Calculated properties

formula; case; theory; interatomic distance of the newly created P-Si bond in the reaction product [Å]; interatomic distance of the newly created H-Si bond in the reaction product [Å]
Si(001)-(2×1):Br surface, apart from the reacting sites; reaction PH3(g) → PH2* + H* (dissociative adsorption) at the two atoms of one dimer (bare Si and bare Si), surface cell area 2.36 nm²; r2SCAN+rVV10; 2.27; 1.49